First-principles data

Formula & Space group & Method & Result \\
\hline
TaSi2 & I4/mmm & r²SCAN & Ta 5d orbital occupancy per atom 4.4; centre of gravity of the occupied Ta 5d states with respect to the Fermi energy -2.49 eV; Si 3p orbital occupancy per atom 2.7; centre of gravity of the occupied Si 3p states with respect to the Fermi energy -3.82 eV \\
NiFe3Sb2(PO4)6 & R3 & r2SCAN+U & Ni 3d orbital occupancy per atom 8.2; band center ε_3d − E_VBM of occupied Ni states -2.39 eV; Fe 3d orbital occupancy per atom 5.6; band center ε_3d − E_VBM of occupied Fe states -6.21 eV; Sb 5s orbital occupancy per atom 1.7; band center ε_5s − E_VBM of occupied Sb states -6.50 eV \\
V2Fe2Au & P4/mbm, #127 & r²SCAN & V 3d orbital occupancy per atom 4.0; centre of gravity of the occupied V 3d states with respect to the Fermi energy -2.03 eV; Fe 3d orbital occupancy per atom 6.8; centre of gravity of the occupied Fe 3d states with respect to the Fermi energy -2.65 eV; Au 5d orbital occupancy per atom 9.6; centre of gravity of the occupied Au 5d states with respect to the Fermi energy -5.18 eV \\
C10H12Br8MnN6 & P-1 & r2SCAN+rVV10 & Mn 3d orbital occupancy per atom 5.3; band center ε_3d − E_VBM of occupied Mn states -2.04 eV; C 2p orbital occupancy per atom 2.4; band center ε_2p − E_VBM of occupied C states -6.09 eV; N 2p orbital occupancy per atom 3.8; band center ε_2p − E_VBM of occupied N states -6.62 eV \\
CeSe4Br6 & P-1 & r2SCAN+rVV10 & Ce 5d orbital occupancy per atom 2.0; Ce 4f orbital occupancy per atom 1.0; band center ε_4f − E_VBM of occupied Ce states -0.87 eV; Se 4p orbital occupancy per atom 3.8; Br 4p orbital occupancy per atom 5.3; band center ε_4p − E_VBM of occupied Br states -1.34 eV \\
Sc4SnC2S & P-6m2 & r²SCAN & C 2p orbital occupancy per atom 3.5; centre of gravity of the occupied C 2p states with respect to the Fermi energy -2.05 eV; S 3p orbital occupancy per atom 4.8; centre of gravity of the occupied S 3p states with respect to the Fermi energy -4.16 eV \\
EuCO3 & Pnma & r²SCAN & O 2p orbital occupancy per atom 4.3; band center ε_2p − E_VBM of occupied O states -7.16 eV \\
Sc6HfZr2 & C2/m & r²SCAN & Sc 3d orbital occupancy per atom 1.8; centre of gravity of the occupied Sc 3d states with respect to the Fermi energy -0.90 eV; Hf 5d orbital occupancy per atom 3.1; centre of gravity of the occupied Hf 5d states with respect to the Fermi energy -1.17 eV; Zr 4d orbital occupancy per atom 3.2; centre of gravity of the occupied Zr 4d states with respect to the Fermi energy -1.14 eV \\
CaIr2SiAs & P4/nmm, #129 & r²SCAN & Ir 5d orbital occupancy per atom 8.1; centre of gravity of the occupied Ir 5d states with respect to the Fermi energy -3.40 eV; Si 3p orbital occupancy per atom 2.9; centre of gravity of the occupied Si 3p states with respect to the Fermi energy -4.33 eV; As 4s orbital occupancy per atom 1.6; centre of gravity of the occupied As 4s states with respect to the Fermi energy -12.31 eV \\
La2NiIr & Amm2, #38 & r²SCAN & Ir 5d orbital occupancy per atom 8.1; centre of gravity of the occupied Ir 5d states with respect to the Fermi energy -2.48 eV \\
PtCu5Ga2 & Pbam, #55 & r²SCAN & Pt 5d orbital occupancy per atom 9.1; centre of gravity of the occupied Pt 5d states with respect to the Fermi energy -3.95 eV; Cu 3d orbital occupancy per atom 9.7; centre of gravity of the occupied Cu 3d states with respect to the Fermi energy -3.34 eV; Ga 4s orbital occupancy per atom 1.3; centre of gravity of the occupied Ga 4s states with respect to the Fermi energy -7.32 eV \\
CuSeF6 & P-1, #2 & r2SCAN+U & Cu 3d orbital occupancy per atom 9.1; band center ε_3d − E_VBM of occupied Cu states -3.76 eV; Se 4p orbital occupancy per atom 1.6; band center ε_4p − E_VBM of occupied Se states -7.04 eV; F 2p orbital occupancy per atom 5.5; band center ε_2p − E_VBM of occupied F states -3.88 eV \\
C3H10Cl2N2Pd & Pbcm, #57 & r2SCAN+rVV10 & N 2p orbital occupancy per atom 3.9; band center ε_2p − E_VBM of occupied N states -6.59 eV; H 1s orbital occupancy per atom 0.6; band center ε_1s − E_VBM of occupied H states -6.08 eV; Pd 4d orbital occupancy per atom 8.8; band center ε_4d − E_VBM of occupied Pd states -2.02 eV \\
C22H26CuF6N6O2Si & P-1, #2 & r2SCAN+rVV10 & F 2p orbital occupancy per atom 5.7; band center ε_2p − E_VBM of occupied F states -3.99 eV \\
ordered Cs0.5K0.5C & Pnma, #62 & r²SCAN & Cs 5p orbital occupancy per atom 5.9; band center ε_5p − E_VBM of occupied Cs states -8.15 eV; K 3p orbital occupancy per atom 6.0; band center ε_3p − E_VBM of occupied K states -13.02 eV; C 2p orbital occupancy per atom 3.3; band center ε_2p − E_VBM of occupied C states -1.14 eV \\
SrBi4Ti4O15 & Cmc21 & r²SCAN & Bi 6s orbital occupancy per atom 1.8; band center ε_6s − E_VBM of occupied Bi states -8.00 eV; Bi 6p orbital occupancy per atom 1.3; band center ε_6p − E_VBM of occupied Bi states -3.52 eV; Ti 3d orbital occupancy per atom 2.0; band center ε_3d − E_VBM of occupied Ti states -3.12 eV \\